Computed values

An H atom (neighbours Zn at 1.62 Å (which has 3 O), In at 1.77 Å (5 O); nearest O at 2.37 and 2.52 Å) at interstitial H (charge -1; as H on metal; nearest metals Zn at 1.6 Å, In at 1.8 Å, Ga at 2.5 Å, Zn at 3.0 Å and In at 3.2 Å) in a-InGaZnO4 cooled at a rate of 270 × 10¹² K/s was studied in DFT (r2SCAN) (remark: such values missed their lab check, which had only other elements; a learned potential made the glass; usually not the lowest form at this charge), where its nuclear quadrupole coupling constant C_Q of ²H equals 0.093 MHz and its quadrupole asymmetry parameter η equals 0.17.